We ran PBE on AgCuPt (space group P3m1) and found that its density of states within about 0.4 eV of the Fermi energy is 0.400 states/eV per atom.